## AgAl6 (space group R-3)
EAM (force field) results
shear modulus (Hill average): 26.16 GPa
Young's modulus (Hill average): 71.48 GPa
elastic constant C11: 125.6 GPa
elastic constant C12: 71.84 GPa
elastic constant C13: 69.06 GPa
elastic constant C33: 130.3 GPa